GGA-PBE predicts that ZnHfO3 [R3c] has an electron effective mass of 0.39 electron masses. GGA-PBE predicts that a two-dimensional structure of BiPTa₂O₄S₄ [Cm] (layer count 2) has an electron effective mass of 0.66 electron masses. PBE+D3(BJ) gives a two-dimensional structure of Sn₅MgO₆ [Pmm2] (layer count 2) an electron effective mass of 0.60 electron masses. PBE+D3(BJ) gives CdMg₃H₈ [Cmmm] an electron effective mass of 0.37 electron masses.